[r²SCAN] Ru_i in amorphous Al2SiO5, q = 0, ensemble mean over amorphous models, lowest-energy site in each (remark: this method missed its lab check; a learned potential made the glass): dNN of Ru = 2.15 Å